Calculated properties

Within ωB97M-V//ωB97X-D3(BJ), gaseous WF4(OH) (name: tetrafluoro(hydroxo)tungsten) is found to have a W 5d contribution to the orbital from which the electron is removed in vertical ionisation of 67 %, a F 2p contribution to the orbital from which the electron is removed in vertical ionisation of 20 %, a contribution from outside the free atoms' occupied shells to the orbital emptied by vertical ionisation of 6 % and a root-mean-square radius of the orbital emptied on vertical ionisation of 1.4 Å. gaseous W(O)Me (name: methyloxotungsten) was studied in ωB97M-V//ωB97X-D3(BJ), where its W 5d contribution to the orbital from which the electron is removed in vertical ionisation equals 47 %, its W 6s contribution to the orbital from which the electron is removed in vertical ionisation equals 24 %, its O 2p contribution to the orbital from which the electron is removed in vertical ionisation equals 13 %, its C 2p contribution to the orbital from which the electron is removed in vertical ionisation equals 6 %, its contribution from outside the free atoms' occupied shells to the orbital emptied by vertical ionisation equals 8 % and its root-mean-square radius of the orbital emptied on vertical ionisation equals 1.6 Å. Within ωB97M-V//ωB97X-D3(BJ), gaseous W(C2Me2)(CO)4 (name: (2-butyne)tetracarbonyltungsten) is found to have a W 5d contribution to the orbital from which the electron is removed in vertical ionisation of 46 %, a C 2p contribution to the orbital from which the electron is removed in vertical ionisation of 25 %, an O 2p contribution to the orbital from which the electron is removed in vertical ionisation of 21 %, a contribution from outside the free atoms' occupied shells to the orbital emptied by vertical ionisation of 4 % and a root-mean-square radius of the orbital emptied on vertical ionisation of 2.0 Å.